DFT results

DD-r2SCAN predicts that Os on Al's site in alpha-Al2O3 (R-3c) (net spin 2 μB at charge +3 and 3 μB at charge +2) (remark: such values missed their lab check) has a vertical emission energy if radiative (electron capture at charge +3) of 8.21 eV and a vertical photoionization energy (hole release from charge +3) of 1.94 eV.
r2SCAN predicts that ruthenium at the zirconium position in baddeleyite (ZrO$_2$) (net spin 3 μB at charge +1 and 2 μB at charge 0) (remark: such energies were too low in their lab check) has a vertical emission energy if radiative (electron capture at charge +1) of 1.92 eV and a vertical photoionization energy (electron release from charge 0) of 3.36 eV.
HISS predicts that manganese at the gallium position in GaN (net spin 3 μB at charge +1 and 4 μB at charge 0) (remark: such values missed their lab check) has a vertical emission energy if radiative (electron capture at charge +1) of 2.45 eV, a vertical photoionization energy (electron release from charge 0) of 3.80 eV, a vertical emission energy if radiative (hole capture at charge 0) of 0.26 eV and a vertical photoionization energy (hole release from charge +1) of 1.61 eV.
DD-r2SCAN predicts that an interstitial hydrogen atom complexed with arsenic at the silicon position in low quartz (SiO$_2$) (net spin 1 μB at charge +1 and 0 μB at charge 0, in a metastable form at charge 0) (remark: one charge is never the lowest (negative U); such values missed their lab check) has a vertical emission energy if radiative (electron capture at charge +1) of 4.67 eV, a vertical photoionization energy (electron release from charge 0) of 8.53 eV, a vertical emission energy if radiative (hole capture at charge 0) of 2.05 eV and a vertical photoionization energy (hole release from charge +1) of 5.91 eV.
DD-r2SCAN predicts that an interstitial hydrogen atom complexed with a substitutional silver impurity in Si (net spin 2 μB at charge 0 and 1 μB at charge -1) (remark: the spin is unsure; such values missed their lab check) has a vertical emission energy if radiative (electron capture at charge 0) of 0.27 eV, a vertical photoionization energy (electron release from charge -1) of 0.54 eV, a vertical emission energy if radiative (hole capture at charge -1) of 0.61 eV and a vertical photoionization energy (hole release from charge 0) of 0.88 eV.
HISS predicts that a vacancy on the oxygen sublattice complexed with niobium at the hafnium position in m-HfO$_2$ (on the O site with 3 Hf neighbours at a mean 2.08 Å, net spin 0 μB at charge +3 and 1 μB at charge +2) (remark: the pair isn't bound at some charges; such values missed their lab check) has a vertical emission energy if radiative (electron capture at charge +3) of 1.86 eV and a vertical photoionization energy (electron release from charge +2) of 4.19 eV.
HISS predicts that a vacancy on the silicon sublattice in sinoite (Si$_2$N$_2$O) (net spin 1 μB at charge -1 and 0 μB at charge -2, in a metastable form at charge -1) (remark: one charge is never the lowest (negative U); such values missed their lab check) has a vertical emission energy if radiative (electron capture at charge -1) of 3.40 eV, a vertical photoionization energy (electron release from charge -2) of 5.81 eV, a vertical emission energy if radiative (hole capture at charge -2) of 1.62 eV and a vertical photoionization energy (hole release from charge -1) of 4.03 eV.
HISS gives a vacancy on the oxygen sublattice in A-La$_2$O$_3$ (on the O site with 4 La neighbours at a mean 2.39 Å, net spin 0 μB at charge +2 and 1 μB at charge +1, in a metastable form at charge +1) (remark: such values missed their lab check) a vertical emission energy if radiative (electron capture at charge +2) of 0.38 eV and a vertical photoionization energy (electron release from charge +1) of 2.72 eV.
HISS predicts that Hg on Al's site in wurtzite AlN (P63mc) (net spin 2 μB at charge +1 and 1 μB at charge 0) (remark: such values missed their lab check) has a vertical emission energy if radiative (electron capture at charge +1) of 4.95 eV, a vertical photoionization energy (electron release from charge 0) of 6.29 eV, a vertical emission energy if radiative (hole capture at charge 0) of 0.33 eV and a vertical photoionization energy (hole release from charge +1) of 1.67 eV.
HSE06 predicts that a silicon divacancy in 4H-SiC (on the hexagonal site of Si and the hexagonal site of Si, net spin 6 μB at charge -2 and 5 μB at charge -3, in a metastable form at charge -2) (remark: the same atoms are lower as another defect; the spin is unsure; the pair isn't bound at some charges; such energies were too low in their lab check) has a vertical emission energy if radiative (electron capture at charge -2) of 0.86 eV, a vertical photoionization energy (electron release from charge -3) of 1.35 eV, a vertical emission energy if radiative (hole capture at charge -3) of 1.79 eV and a vertical photoionization energy (hole release from charge -2) of 2.28 eV.
DD-r2SCAN gives Os on Si's site in β-Si3N4 (P63/m) (net spin 1 μB at charge -3 and 2 μB at charge -4) (remark: one charge is never the lowest (negative U); the spin is unsure; an unsure charge correction; such values missed their lab check) a vertical emission energy if radiative (electron capture at charge -3) of 0.57 eV, a vertical photoionization energy (electron release from charge -4) of 2.71 eV, a vertical emission energy if radiative (hole capture at charge -4) of 4.24 eV and a vertical photoionization energy (hole release from charge -3) of 6.39 eV.
DD-r2SCAN gives tin at the zinc position in zinc-blende ZnS (net spin 1 μB at charge +1 and 0 μB at charge 0) (remark: such values missed their lab check) a vertical emission energy if radiative (electron capture at charge +1) of 1.21 eV, a vertical photoionization energy (electron release from charge 0) of 2.48 eV, a vertical emission energy if radiative (hole capture at charge 0) of 1.46 eV and a vertical photoionization energy (hole release from charge +1) of 2.73 eV.